First-principles data

According to PBE+D3(BJ), HfSnZr2S8 (space group P2/m) has a ΔH_mix relative to HfZrS4 (P2/m) and SnZrS4 (P2/m) of 15.34 meV/atom.